At the PET-OMat-S (machine-learned potential) level, Ti3Mo3Al2C4 (P3m1) shows a V/N of 12.5 Å^3/atom. At the PBE level, InGaAlN3 (Cm) (-1.2% uniaxial deformation along [100]) shows an E_strained − E_unstrained of 1.368 meV/atom and a uniaxial stress (tension positive) of -2.803 GPa. At the PBEsol level, Mg3Zn5O8 (P3m1) (P3m1 ordered phase, 38% dissimilar pairs) shows a V/N of 11.8 Å^3/atom. According to PBEsol, Mo2IrCu (Pmm2) has a length of lattice vector a of 2.705 Å, a lattice constant b of 4.359 Å, a c of 4.758 Å, a D_calc of 13.25 g/cm3, a mean nearest-neighbour (NN) spacing of 2.679 Å and a minimum first-shell distance around Ir of 2.668 Å. According to PBE, SnBi2Te4 (I-4m2) (+1% uniaxial deformation along [001]) has a calculated band gap Eg of 0.00 eV. At the PBE level, BaCaMn2O6 (P-6m2) (remark: not the ground state) shows a V/N of 13.2 Å^3/atom. According to PBEsol, Ni8GeSi3 (Imm2) (P = 6 GPa) has a length of lattice vector a of 3.866 Å, a lattice constant b of 9.776 Å, a c of 6.702 Å, a D_calc of 8.214 g/cm3, a mean nearest-neighbour (NN) spacing of 2.292 Å and a minimum first-shell distance around Ni of 2.204 Å. At the LDA level, a sheet of GaTe (+1% equibiaxial in-plane strain) shows a calculated band gap Eg of 1.53 eV. At the PBE level, Rb5CuSe3 (P-62m) (under biaxial strain of +3% in the (11-20) plane) shows a length of lattice vector a of 9.256 Å, a c of 5.345 Å, a D_calc of 3.136 g/cm3, a mean nearest-neighbour (NN) spacing of 3.012 Å, a minimum first-shell distance around Rb of 3.349 Å and a maximum distance from Rb to its first-shell neighbors of 3.633 Å. At the PBE level, Ga5Bi (R-3m) shows a V/N of 23.1 Å^3/atom. At the MACE-MPA-0 (machine-learned potential) level, AgNi (P3m1) shows a lowest zone-centre optic mode frequency (negative when imaginary) of 48.85 cm-1. According to Stillinger-Weber (force field), Cd5Zn2S7 (R3m) has a V/N of 23.2 Å^3/atom. At the PBE level, Ti5Nb (Pmm2) (under biaxial strain of -3% in the (001) plane, other dimensions fixed) shows a density of states N(E) averaged over approximately EF ± 0.2 eV of 1.161 states/eV per atom, an E_strained − E_unstrained of 29.39 meV/atom and a mean in-plane stress (negative in compression) of -9.680 GPa. At the PET-MAD-S 1.6 (machine-learned potential) level, AgSbF4 (Cmmm) shows a lowest zone-centre optic mode frequency (negative when imaginary) of -235.6 cm-1. According to HSE06, BaEuAl8 (Cmmm) has a net spin moment of 0.73 μB/atom. According to PBEsol, In4Ga2P3As3 (Cm) (-1.5% uniaxial deformation along [001]) has a length of lattice vector a of 18.16 Å, a lattice constant b of 4.115 Å, a c of 8.140 Å, a D_calc of 5.133 g/cm3, a mean nearest-neighbour (NN) spacing of 2.484 Å and a minimum first-shell distance around P of 2.412 Å. At the r2SCAN+D3(BJ) level, AuCdSn2 (P-6m2) (P-6m2 ordered phase, 75% dissimilar pairs) shows a density of states N(E) averaged over approximately EF ± 0.4 eV of 0.418 states/eV per atom. At the PET-OMAD-S (machine-learned potential) level, CsGeIBr2 (P4/mmm) shows a V/N of 35.0 Å^3/atom. According to PBEsol, InBSb2 (R3m) (P = 3 GPa) has a V/N of 23.9 Å^3/atom. According to PBE, K5Mn2Tl11 (Amm2) has a formation enthalpy of 0.02 eV atom⁻¹. At the PBEsol level, NaLiHfMoO6 (R3) shows a D_calc of 5.806 g/cm3, a mean nearest-neighbour (NN) spacing of 1.974 Å, a length of lattice vector a of 5.389 Å, a c of 13.66 Å and an average nearest-neighbor distance at the 3-coordinate Hf site of 1.984 Å. According to PBE+D3(BJ), MoReTe4 (P-6m2) has a density of states N(E) averaged over approximately EF ± 0.2 eV of 0.576 states/eV per atom, a spin polarisation near the Fermi level of 22.10 % and a largest local magnetic moment (spin contribution) of 0.456 μ_B. At the WC level, LiAg2Tl (I4/mmm) shows a calculated band gap Eg of 0.00 eV. At the EAM (force field) level, W6PtCu (Pm-3) shows a lowest zone-centre optic mode frequency (negative when imaginary) of 108.9 cm-1. According to PBEsol, In2BSb3 (P-3m1) has a V/N of 23.2 Å^3/atom. At the r2SCAN level, NiNbO4 (P2/c) shows a largest local magnetic moment (spin contribution) of 0.890 μ_B. According to PBEsol, LuYSc2O6 (Imm2) has a reciprocal of the direction-averaged inverse hole effective mass of 1.070 mₑ. According to PW91, a sheet of BN has an E_vac − E_VBM of 5.85 eV. According to HSE06@PBE, Li2TaNbO6 (R-3) (P = 7.5 GPa) has a calculated band gap Eg of 4.86 eV. Experimentally, MnS (α, Fm-3m) has an ordered moment of 5 μB (for Mn, 4.2 K). At the PBE level, MnS (P63/mmc) shows an electronic DOS g(EF) of 0.018 states/eV per atom and a largest local magnetic moment (spin contribution) of 3.891 μ_B. At the WC level, cubic perovskite KZnF3 (Pm-3m) shows an electron effective mass of 0.44 mₑ. According to PBEsol, ScBi2AlO6 (P-6m2) (remark: doubtful: it includes the strain energy of another functional's geometry) has a formation enthalpy of -2.14 eV atom⁻¹.